First-principles data

Q: What does r²SCAN give for Pt replacing Si (Pt(Si)) in 4H-carborundum (polytype 4H, h site of the Si sublattice, defect charge +2)?
A: The distance from Pt to C (the 3 nearest C) is 2.00 Å, the stretching force constant between Pt and C (the 3 nearest C) is 9.2 eV/Å², the distance from Pt to C (the 4th nearest C) is 2.03 Å and the stretching force constant between Pt and C (the 4th nearest C) is 8.6 eV/Å².